DFT results

DFT-PBEsol gives NpOSe (space group P4/nmm, #129) (+0.8% uniaxial strain parallel to [100]) a largest on-site spin moment of 3.186 Bohr magnetons, a strain energy of 0.444 meV per atom and a uniaxial stress (+ tensile, − compressive) of 1.267 GPa.
HSE06+D3(BJ) gives W2NbS4Te2 (space group P3m1) a DOS within ~0.2 eV of E$_F$ of 0.273 states/eV per atom.
DFT-PBEsol predicts that Ru$_2$PtTiSi$_4$ (space group Pm, #6) (at the lattice parameters of TiPtNi$_2$Si$_4$) has a DOS within ~0.2 eV of E$_F$ of 0.638 states/eV per atom.
DFT (LDA) predicts that AlB$_4$N$_5$ (space group I$\bar{4}$, #82) has an effective mass of electrons of 0.41 mₑ.
PET-MAD-S 1.6 (machine-learned potential) gives PtRh$_3$Y$_4$ (space group P4/mmm, #123) a Voigt–Reuss–Hill shear modulus of 37.31 GPa, a Young's modulus (Voigt–Reuss–Hill average) of 99.71 GPa, an elastic stiffness coefficient c$_{11}$ of 151.2 GPa, an elastic stiffness coefficient c$_{12}$ of 76.83 GPa, an elastic stiffness coefficient c$_{13}$ of 75.96 GPa and an elastic stiffness coefficient c$_{33}$ of 152.4 GPa.
PET-OMat-S (machine-learned potential) predicts that Al$_8$NiTa$_2$Ti (space group Pmm2, #25) has a B$_0$ of 122 GPa.
DFT-PBEsol predicts that BaSc2Te4O12 (space group P-1) (-3.6% uniaxial strain along [100]) has a median photon energy of the optical transitions of 6.782 eV, a strain energy of 4.415 meV per atom and a uniaxial stress (+ tensile, − compressive) of -2.241 GPa.
SOGGA11-X gives B2 strontium monosulfide (under an applied pressure of 1.5 GPa) a calculated E$_g$ of 4.4 eV. In experiments on SrS (Fm-3m) at ambient pressure, the band gap is 4.1 eV (298 K).
DFT (r2SCAN) predicts that InAl$_7$Ir$_2$Ba$_2$ (space group P2/m, #10) (remark: doubtful) has a DOS within ~0.4 eV of E$_F$ of 0.301 states/eV per atom.
vdW-DF2 predicts that C$_{16}$H$_{22}$Br$_6$F$_2$Sb$_2$Sn (space group P$\bar{1}$, #2) has a calculated E$_g$ of 1.3 eV.
r2SCAN+D3(BJ) gives Nb$_2$PtS$_6$ (space group P$\bar{1}$, #2) (P$\bar{1}$ site ordering) a mass per unit volume of 5.444 g/cm3, an average nearest-neighbor distance ⟨d$_{NN}$⟩ of 2.395 Å, a unit cell dimension a of 6.729 Å, a cell parameter along the b axis of 6.768 Å and a c-axis lattice parameter of 8.952 Å.
TM gives ZnCo$_4$Zr$_2$Y (space group R$\bar{3}$m, #166) a net magnetic moment μ of 0.2 μ_B/atom.
PET-OMAD-S (machine-learned potential) gives In$_5$Sb$_3$S$_3$ (space group Pmm2, #25) a volume of 33 Å3/atom.
DFT (r2SCAN) gives MoTa$_2$Te$_6$ (space group P$\bar{6}$m2, #187) a DOS within ~0.2 eV of E$_F$ of 0.566 states/eV per atom.
TASK predicts that Li$_3$Na$_2$RbP$_2$ (space group R$\bar{3}$m, #166) (remark: doubtful) has an effective mass of electrons of 0.48 mₑ.
DSH+SOC predicts that Zr3Pt2NiGe3 (space group P3m1) (-1% biaxial strain in the (11-20) plane) has a calculated minimum direct energy gap of 1.583 eV.
DFT (LDA) gives Sc$_2$GeN (space group P6$_3$/mmc, #194) a DOS within ~0.2 eV of E$_F$ of 0.301 states/eV per atom.
hybrid DFT (HSE06) gives AlCrF$_6$ (space group P4/mmm, #123) (spin spiral, turn angle 120°) a largest on-site spin moment of 2.377 Bohr magnetons and a ΔE relative to the FM-initialised state of -18.39 meV per Cr atom.
DFT (r2SCAN) predicts that Hg3ZnS3Te (space group Pm) has a volume of 27 Å3/atom.
DFT (LDA) gives purple plague (gold dialuminide) (space group Fm$\bar{3}$m, #225) (-1% uniaxial strain parallel to [110]) a DOS within ~0.2 eV of E$_F$ of 0.293 states/eV per atom and a mean Fermi velocity ⟨v$_F$⟩ of 11.30 10⁵ m/s.
DFT (r2SCAN) predicts that Tl$_4$Rh$_3$ (space group R$\bar{3}$m, #166) has a DOS within ~0.2 eV of E$_F$ of 0.670 states/eV per atom.
DFT (r2SCAN) predicts that RuTi$_2$Ge$_2$ (space group P4/mbm, #127) has a mass per unit volume of 7.379 g/cm3, an average nearest-neighbor distance ⟨d$_{NN}$⟩ of 2.503 Å, a unit cell dimension a of 6.325 Å, a c-axis lattice parameter of 3.848 Å and a ⟨d$_{NN}$⟩ (Ti site, 15-fold coordination) of 2.974 Å.
DFT-PBEsol gives Al$_{10}$NiCo$_3$Ti$_2$ (space group Amm2, #38) (+1.6% uniaxial strain parallel to [010]) a DOS within ~0.4 eV of E$_F$ of 0.475 states/eV per atom, a strain energy of 2.544 meV per atom and a uniaxial stress (+ tensile, − compressive) of 3.541 GPa.
DFT (LDA) gives Mg2CdHgSeTe3 (space group Pm) a calculated minimum direct energy gap of 0.913 eV.
DFT (r2SCAN) predicts that AlRbS$_2$ (space group Ama2, #40) has a calculated E$_g$ of 3.8 eV.
BEEF-vdW gives La2AsSe (space group Fmmm) a volume of 29 Å3/atom.
rev-vdW-DF2 predicts that Ga$_3$Zn$_4$CuY$_2$ (space group P$\bar{4}$m2, #115) ((100) plane strained biaxially by +2%) has a DOS within ~0.2 eV of E$_F$ of 0.386 states/eV per atom.
DFT-PBEsol gives VFeNi2 (space group P4/mmm) (-0.5% biaxial strain in the (001) plane) (remark: doubtful) a strain perpendicular to the (001) plane of 0.455 %.
v2-sregTM gives Fe$_2$Pr$_2$O$_3$Se$_2$ (space group I4/mmm, #139) a net magnetic moment μ of 1.2 μ_B/atom.
MACE-MPA-0 (machine-learned potential) predicts that ZnSiPSb (space group Cc, #9) has an E$_f$ of -0.1 eV/atom.
DFT-PBEsol predicts that AgIn3Sb2Se2 (space group P-4m2) has an E$_f$ of -0.2 eV/atom.
PET-OMat-S+D3(BJ) (machine-learned potential) predicts that carbon diselenide (space group Pbcn, #60) has a ΔE relative to P42/mnm of -4.42 meV per atom.